1. clean Cu(111) surface after addition of 13.7 H/nm², recoil ejection of H from the surface, outermost H atom with 3 H-Cu bonds to the surface, 2.76 eV recoil along the outward surface normal, 0.66 nm² cell, 0 K, single trajectory: r2SCAN molecular dynamics restoring force F acting on the recoiling H atom at 2.42 fs 1.80 eV/Å, restoring force F acting on the recoiling H atom at 5.38 fs 1.98 eV/Å, restoring force F acting on the recoiling H atom at 9.9 fs 0.74 eV/Å, restoring force F acting on the recoiling H atom at 15.62 fs 0.31 eV/Å